Within r2SCAN, triclinic Au₈Ga₂Sb [P1̄, #2] is found to have a density of states within about 0.4 eV of the Fermi level of 0.286 states/eV per atom.
Within vdW-DF3-opt1, tetragonal Rh₁₄CuAl [P4/mmm, #123] is found to have a density of states within about 0.4 eV of the Fermi level of 1.308 states/eV per atom.
Substitutional tantalum on the titanium site (site 3 of 5) in monoclinic Ti₅Pd₂NiSi₈ [Pm, #6] (10% Ta doping) was studied in r2SCAN, where its density of states within about 0.4 eV of the Fermi level equals 0.430 states/eV per atom.
Within PBEsol, neutral germanium on the carbon site (site 1 of 4) in trigonal ordered Ge₁.₇₅Si₀.₂₅C [P3m1, #156] (36 atoms per supercell) is found to have a density of states within about 0.4 eV of the Fermi level of 0.244 states/eV per atom.
Within PBEsol, LaTeO [Cmce] is found to have a density of states within about 0.4 eV of the Fermi level of 0.220 states/eV per atom.
Within HSE06, substitutional niobium on the titanium site in orthorhombic ZrTi₂N [Cmmm, #65] (substitution level 1/18) is found to have a density of states within about 0.4 eV of the Fermi level of 0.340 states/eV per atom.
Substitutional silicon on the gallium site (site 1 of 3) in orthorhombic Sc₄Ga₃Ge [Pmm2, #25] (substitution level 1/12) was studied in PBEsol, where its density of states within about 0.4 eV of the Fermi level equals 0.714 states/eV per atom.
beta-Ti₃Au [Pm3̄n, #223] was studied in PBEsol+U, where its density of states within about 0.4 eV of the Fermi level equals 1.073 states/eV per atom.
Within r2SCAN-L, neutral nickel on the silicon site (9-fold site) in monoclinic Hf₂ZrNi₄Si₄ [C2/m, #12] (33 atoms per supercell) is found to have a density of states within about 0.4 eV of the Fermi level of 0.498 states/eV per atom.
Substitutional gallium on the germanium site in cubic Ti₃Ge [Pm3̄n, #223] (substitution level 1/8) was studied in r2SCAN, where its density of states within about 0.4 eV of the Fermi level equals 1.320 states/eV per atom.
Within PBEsol, TaNb2Mo13 [P4/mmm] (remark: doubtful) is found to have a density of states within about 0.4 eV of the Fermi level of 0.486 states/eV per atom.
Within PBEsol, substitutional platinum on the manganese site (11-fold site) in hexagonal Mn₂Ge [P6₃/mmc, #194] (substitution level 1/24) is found to have a density of states within about 0.4 eV of the Fermi level of 0.922 states/eV per atom, a spin polarisation near the Fermi level of -11.64 %, a net spin moment of the cell of 46.2 μB and a largest spin moment on one atom of 2.269 μB.
tetragonal Cu₃AlS₄ [I4̄2m, #121] was studied in r2SCAN+D3(BJ)+SOC, where its density of states within about 0.4 eV of the Fermi level equals 0.615 states/eV per atom.
Hf substituting for Sc in MgSc2Ir [Fm-3m] (1 in 16) was studied in LDA, where its density of states within about 0.4 eV of the Fermi level equals 0.672 states/eV per atom.
Neutral interstitial magnesium in tetragonal Sr₂MgIr₄Sb₃ [P4̄m2, #115] (30 atoms per supercell) was studied in LDA, where its density of states within about 0.4 eV of the Fermi level equals 0.501 states/eV per atom.
Within PBEsol, orthorhombic Ni₂VP₃ [Pmc2₁, #26] is found to have a density of states within about 0.4 eV of the Fermi level of 0.453 states/eV per atom.
Within MS-PBEl, tetragonal Au₅CuBi [P4/mmm, #123] is found to have a density of states within about 0.4 eV of the Fermi level of 0.359 states/eV per atom.
Within mBEEF, A15 V₃Pd [Pm3̄n, #223] is found to have a density of states within about 0.4 eV of the Fermi level of 1.267 states/eV per atom.
Within PBEsol, trigonal Sr₃HfAl₂O₉ [P3̄m1, #164] is found to have a density of states within about 0.4 eV of the Fermi level of 0.583 states/eV per atom, a shear modulus (Hill average) of 89.28 GPa, a Young's modulus (Hill average) of 225.9 GPa, an elastic constant C11 of 278.8 GPa, an elastic constant C12 of 101.0 GPa and an elastic constant C13 of 104.0 GPa.
Substitutional nickel on the copper site in tetragonal Ag₃Cu₂ [I4/mmm, #139] (substitution level 1/10) was studied in r2SCAN, where its density of states within about 0.4 eV of the Fermi level equals 0.294 states/eV per atom.
A neutral missing magnesium atom in tetragonal MgScHfFe [P4mm, #99] (32 atoms per supercell) was studied in HSE06, where its density of states within about 0.4 eV of the Fermi level equals 0.440 states/eV per atom, its spin polarisation near the Fermi level equals 16.10 %, its net spin moment of the cell equals 6.591 μB and its largest spin moment on one atom equals 1.891 μB.
Within PBEsol, a neutral missing barium atom in hexagonal BaCuSn [P6̄m2, #187] (24 atoms per supercell) is found to have a density of states within about 0.4 eV of the Fermi level of 0.780 states/eV per atom.
Within r2SCAN+rVV10, substitutional lanthanum on the yttrium site in monoclinic Ba₂CaYTe₄ [P2/m, #10] (substitution level 1/4) is found to have a density of states within about 0.4 eV of the Fermi level of 0.319 states/eV per atom.
A neutral missing magnesium atom in rhombohedral Mg₂YPd₄Sn [R3̄m, #166] (32 atoms per supercell) was studied in rMS-RPBEl, where its density of states within about 0.4 eV of the Fermi level equals 0.374 states/eV per atom.
A neutral missing tantalum atom (next to 4 Mo and 4 W) in orthorhombic ordered TaW₀.₂₅Mo₀.₇₅ [Pmmm, #47] (32 atoms per supercell) was studied in PBEsol, where its density of states within about 0.4 eV of the Fermi level equals 0.799 states/eV per atom.
A neutral O vacancy in Ba2ZrRuO6 [Fm-3m] (30-atom cell) was studied in HSE06, where its density of states within about 0.4 eV of the Fermi level equals 0.077 states/eV per atom, its spin polarisation near the Fermi level equals -100 %, its net spin moment of the cell equals 6 μB and its largest spin moment on one atom equals 1.687 μB.
Within BEEF-vdW, triclinic Ti₄FeCoIn₂ [P1̄, #2] is found to have a density of states within about 0.4 eV of the Fermi level of 0.907 states/eV per atom.
A neutral missing hafnium atom (next to 2 C and 4 N) in tetragonal Hf₂Nb₂CN₃ [P4/mmm, #123] (32 atoms per supercell) was studied in r2SCAN+rVV10+SOC, where its density of states within about 0.4 eV of the Fermi level equals 0.285 states/eV per atom.
Substitutional indium on the silver site (site 6 of 6) in trigonal Ag₂Cu [P3m1, #156] (substitution level 1/24) was studied in vdW-DF2, where its density of states within about 0.4 eV of the Fermi level equals 0.283 states/eV per atom.
Substitutional gold on the titanium site in NiAs-type titanium monosulfide (substitution level 1/18) was studied in rev-vdW-DF2, where its density of states within about 0.4 eV of the Fermi level equals 0.687 states/eV per atom.
Substitutional molybdenum on the niobium site (site 1 of 3) in trigonal Nb₃V₂C₂N₃ [P3m1, #156] (substitution level 1/12) was studied in HSE06, where its density of states within about 0.4 eV of the Fermi level equals 0.363 states/eV per atom.
Hf substituting for Ta in 2H-TaSe2 [P63/mmc] (1 in 8) was studied in HSE06+D3(BJ) (remark: doubtful: the cells may differ in a second way, such as a distortion that only some of them made, so their differences needn't come from the stated change), where its density of states within about 0.4 eV of the Fermi level equals 0.367 states/eV per atom.